DFT results

Crystal  Symmetry  System  Functional  Lowest optical phonon at the zone centre (negative if imaginary) [cm⁻¹]
ScNi4Au  F-43m  uniaxially strained by +3.6% along [111]  PBEsol  104.8